DFT results

With r2SCAN meta-GGA, we obtain for an O atom (bonded to 2 Ga and 1 Zn; 2.81 Å from the defect) at interstitial H (charge -1; as H on metal; nearest metals Zn at 1.6 Å, Ga at 1.9 Å, Ga at 3.0 Å, Ga at 3.1 Å and Ga at 3.2 Å) in amorphous InGaZnO_x (In/Ga/Zn molar ratio 1/2/1) (remark: such values missed their lab check; a learned potential made the glass; usually not the lowest form at this charge) a nuclear quadrupole coupling constant C_Q of ¹⁷O of 5.08 MHz and an electric field gradient asymmetry parameter of 0.64.

With DD-PBE0 on HSE06 geometries, we obtain for a S-on-O substitution complexed with a Ti-on-Hf substitution (S_O–Ti_Hf) in monoclinic HfO2 (charge -2, spin 1, on the O site with 3 Hf at a mean 2.08 Å, about C1 symmetry, nucleus: S with 1 Ti at 2.33 Å and 3 Hf at 2.36 to 3.07 Å, part of the defect, 2.33 Å from the atom with the most spin) a ³³S nuclear quadrupole coupling constant of -7.72 MHz and a spin density integrated over the atom's Voronoi cell of 0.028 electrons.

Calculations on randomly placed Ar atoms on W sites in W (space group Im-3m) (6.0 per 100 lattice sites, atoms at rest, averaged over directions) with PBEsol + Kubo-Greenwood (remark: spin-orbit coupling, which is left out, would probably raise it) yield a residual electrical resistivity of 71.1 μΩ cm and a ratio of residual resistivity ρ_0 to defect content of 12 μΩ cm per % of sites.

With LAK on r2SCAN geometries, we obtain for an O atom (bonded to 2 In and 1 Ga; 2.46 Å from the defect) at interstitial H (charge +1; as a hydroxyl; nearest metals Ga at 2.4 Å, Ga at 2.5 Å, Ga at 3.2 Å, Ga at 3.2 Å and In at 3.5 Å) in amorphous InGaZnO_x (In/Ga/Zn molar ratio 2/3/1) (remark: such values missed their lab check; a learned potential made the glass; includes a lasting rearrangement of the glass) a nuclear quadrupole coupling constant C_Q of ¹⁷O of 3.93 MHz.

With r2SCAN+rVV10, we obtain for cubic zinc-blende AlN with 8.33% of the cations substituted by Be and 8.33% by Sn (zero stress, one Al40Be4Sn4N48 special quasirandom structure (SQS)) (remark: not checked against measurements) a total energy relative to the wurtzite structure of 21.3 meV per formula unit.

Calculations on an AbA–BcB–CaC–BcB–CaC–BcB-stacked 6-layer WS2 slab (stacking written from the bottom layer up, anion sites capitalized) with DFT-LDA (remark: not checked against measurements) yield an E_VBM − E_vac (top side) of -5.220 eV and a conduction band minimum relative to the top vacuum level of -4.295 eV.

Calculations on Ge–O bond cleavage in Ge(OH)3-OSiH3 (a cluster model of SiGe oxide) by HF in aqueous solution (6 extra explicit H2O, [etchant] = 1 M, associative pathway) with ωB97M-V/C-PCM//B3LYP-D4 (remark: this method missed its lab check; the change with temperature is unreliable) yield a log10 of the per-bond transition state theory rate in s⁻¹ at 80 °C in 1 M etchant of 5.0.

With r2SCAN+rVV10, we obtain for Pt/Ir(111) (single adatom, 3% biaxial tensile strain) (remark: this method missed its lab check on metal adatoms; the program warned about an electronic state) an E_ads (vs. isolated atom, negative = bound) of -5.365 eV.

Calculations on subsurface interstitial O under the TiN(100) surface (the most weakly bound atom of an adsorbed layer of 5.6 O atoms/nm² (4 per cell), with the others left on the surface, most stable site up to 2.15 Å deep) with rev-vdW-DF2 (remark: a host atom moved far off its site) yield a h_O above the clean-surface top atomic plane of -0.01 Å, a distance from the oxygen atom to its nearest nitrogen neighbor of 1.53 Å, a distance from the oxygen atom to its nearest titanium neighbor of 2.15 Å, a distance d_O–O to the nearest neighbouring O of the overlayer of 3.06 Å and a Bader net atomic charge Q(O) of -1.00 e.

With rev-vdW-DF2, we obtain for CH3CH2CH2* on Si-terminated Mo5Si3(110) a smallest bond length between C of the adsorbate and Mo of the surface of 2.24 Å, a smallest bond length between H of the adsorbate and Mo of the surface of 1.98 Å, a d_C–H of the adsorbed species of 1.16 Å and an adsorbate C–C bond length of 1.53 Å.

With r2SCAN meta-GGA, we obtain for a S-on-O substitution complexed with an O-site vacancy (S_O–V_O) in β-Ga2O3 (O sites: CN = 3 to Ga, d_avg = 1.91 Å, and CN = 3 to Ga, d_avg = 1.91 Å, M = 1 μB (q = +1), 0 μB (q = 0), metastable at q = 0) (remark: one charge is never the lowest (negative U); the host also self-traps holes; such energies were too low in their lab check) a vertical transition energy for radiative hole capture, initial charge state 0 of 0.64 eV.

With r2SCAN ΔSCF on r2SCAN+rVV10 geometries, we obtain for an O atom (in NO; bonded to N) of reacted NO (inserted into a surface Si-Si bond) on Si(100)-(2×1):H with H–Si–Si–H dimers (θ = 0.85 nm⁻²) (remark: not checked against measurements; other products may be lower; less sure, as electrons probably drifted into a level that the hole pulls down; about the mean of a spin-split line) an oxygen 1s core-electron binding energy shift (ΔCEBE) from O bonded to 2 H in gaseous H2O of -5.03 eV and a final-state contribution to the O 1s core-level shift relative to O bonded to 2 H in gas-phase H2O of -5.53 eV.

Calculations on Mg+Zr co-substituted rocksalt Al0.75Sc0.25N (cation-site fractions: 8.33% Mg, 8.33% Zr) (zero stress, one Al28Sc12Zr4Mg4N48 special quasirandom structure (SQS)) with r2SCAN+rVV10 yield a mean q_B(Al) of 2.52 e, a mean q_B(Sc) of 1.89 e, a mean q_B(Mg) of 1.71 e, a mean q_B(Zr) of 2.35 e and a mean q_B(N) of -2.28 e.

With r2SCAN-D4/SMD//B3LYP-D4, we obtain for the aqueous cleavage of the Si-O bond of Si(OH)3-OGe(OH)3 (a cluster model of SiGe's oxide) by two HF (extra explicit H2O: 3, etchant: 1 mol/L, preassociated, mechanism: associative) (remark: this method missed its lab check; a lower path may exist) a maximum Gibbs energy rise from the reactants or any minimum to a later transition state at 25 °C of 43.7 kJ/mol and a log10(k_Eyring/s⁻¹) per bond at 25 °C with 1 mol/L pre-associated etchant of 5.1.

Calculations on BaZrO3 perovskite (1 Ga replacing Zr, 1 H interstitial, 8-f.u. cell) (stress-free P1 cell, most stable ordering found, pseudocubic frame with a ≤ b ≤ c, single-domain state at 0 K, strain held fixed) with GGA-PBEsol (remark: the same calculation in r2SCAN+rVV10 missed its lab check; its symmetry isn't settled) yield a mean static relative permittivity of 48.0, an ε_s along a of 45.4, a b-axis static dielectric constant of 52.9 and a zero-frequency relative permittivity for E ∥ c of 45.7.

With rev-vdW-DF2, we obtain for COOH adsorbed on Ru(0001) precovered with 2.9 PF3 per nm² (1.02 nm² cell) (remark: this method missed its lab check on clean surfaces) an energy of formation from H2O(g), CH4(g) and H2(g) of 0.98 eV and an adsorption energy difference from the bare surface (positive if weaker) of -0.03 eV.